Simulation summary

r2SCAN run on ZB gallium arsenide, fluorine replacing arsenic, charge +2, F relaxed off the site finished: minimum principal value of the onsite force-constant tensor Φii of the fluorine atom = 1.8 eV/Å², intermediate principal on-site spring constant k_mid of fluorine = 3.0 eV/Å², F self-force constant along the stiffest principal axis = 4.6 eV/Å²